{"formula": "Pd2Ge", "sg": "P63/mmc", "xc": "PW91", "density of states within about 0.2 eV of the Fermi energy [states/eV per atom]": 0.563}
{"formula": "Nb3Mo5N8", "sg": "Cm", "case": "uniaxial strain ε = +0.8% along [100]", "xc": "DFT-PBE", "lattice parameter along the a axis [Å]": 10.07, "lattice constant b [Å]": 5.790, "unit cell dimension c [Å]": 5.722, "theoretical density [g cm⁻³]": 8.668, "mean nearest-neighbour distance [Å]": 2.184, "shortest N–neighbor distance in the first coordination shell [Å]": 2.161}